- Ta$_{2}$NbC$_{3}$ (No. 12): DFT (PBEsol) separation of the closest pair of atoms 2.204 Å
- TiAl (No. 12): DFT (PBEsol) separation of the closest pair of atoms 2.736 Å
- InGaAlN$_{3}$ (No. 4): DFT (PBEsol) separation of the closest pair of atoms 1.892 Å
- thortveitite-type Cd2As2O7 (C2/m): DFT (PBEsol) separation of the closest pair of atoms 1.704 Å
- Au$_{3}$CuSn$_{4}$ (No. 12): DFT (PBEsol) separation of the closest pair of atoms 2.599 Å
- TiPdSi$_{2}$ (No. 11): DFT (PBE) separation of the closest pair of atoms 2.336 Å
- Sn$_{2}$Ge$_{2}$C (No. 8): DFT (PBE) separation of the closest pair of atoms 2.016 Å
- GeSiO$_{4}$ (No. 14): DFT (PBEsol) separation of the closest pair of atoms 1.759 Å
- Co$_{5}$Pt (No. 10): DFT (PBEsol) separation of the closest pair of atoms 2.422 Å